First-principles data

gaseous Ru(vtms)(CO)4 (name: tetracarbonyl(vinyltrimethylsilane)ruthenium) was studied in binary-encounter-Bethe (BEB) theory on G0W0 levels//ωB97X-D3(BJ) (remark: not checked against measurements), where its electron-impact ionisation rate coefficient for Maxwellian electrons at kT = 2 eV equals 1.1e-15 m³/s, its electron-impact ionisation rate coefficient for Maxwellian electrons at kT = 3 eV equals 7.9e-15 m³/s, its electron-impact ionisation rate coefficient for Maxwellian electrons at kT = 5 eV equals 4.8e-14 m³/s and its electron-impact ionisation rate coefficient for Maxwellian electrons at kT = 10 eV equals 2.5e-13 m³/s.

Within binary-encounter-Bethe (BEB) theory on G0W0 levels//ωB97X-D3(BJ), gaseous AlH (name: aluminium monohydride) (remark: not checked against measurements) is found to have an electron-impact ionisation rate coefficient for Maxwellian electrons at kT = 2 eV of 6.6e-16 m³/s, an electron-impact ionisation rate coefficient for Maxwellian electrons at kT = 3 eV of 3.5e-15 m³/s, an electron-impact ionisation rate coefficient for Maxwellian electrons at kT = 5 eV of 1.5e-14 m³/s and an electron-impact ionisation rate coefficient for Maxwellian electrons at kT = 10 eV of 5.4e-14 m³/s.

Within binary-encounter-Bethe (BEB) theory on G0W0 levels//ωB97X-D3(BJ), gaseous BCl2(NC4H8) (name: dichloro(pyrrolidino)borane) (remark: not checked against measurements) is found to have an electron-impact ionisation rate coefficient for Maxwellian electrons at kT = 2 eV of 3.9e-16 m³/s, an electron-impact ionisation rate coefficient for Maxwellian electrons at kT = 3 eV of 3.6e-15 m³/s, an electron-impact ionisation rate coefficient for Maxwellian electrons at kT = 5 eV of 2.6e-14 m³/s and an electron-impact ionisation rate coefficient for Maxwellian electrons at kT = 10 eV of 1.4e-13 m³/s.

gaseous PO2F (name: fluorodioxophosphorus) was studied in binary-encounter-Bethe (BEB) theory on G0W0 levels//ωB97X-D3(BJ) (remark: not checked against measurements), where its electron-impact ionisation rate coefficient for Maxwellian electrons at kT = 2 eV equals 2.7e-17 m³/s, its electron-impact ionisation rate coefficient for Maxwellian electrons at kT = 3 eV equals 4e-16 m³/s, its electron-impact ionisation rate coefficient for Maxwellian electrons at kT = 5 eV equals 4e-15 m³/s and its electron-impact ionisation rate coefficient for Maxwellian electrons at kT = 10 eV equals 3e-14 m³/s.